Compound, Symmetry, Theory, Remark, Result
PtTi2, "Immm, #71", SCAN, doubtful: it includes the strain energy of another functional's geometry, formation energy -0.4 eV per atom
In3GaSe3S, "P3m1, #156", PET-OMat-S+D3(BJ) (machine-learned potential), -, lowest optical phonon at the zone centre (negative if imaginary) 18.64 cm⁻¹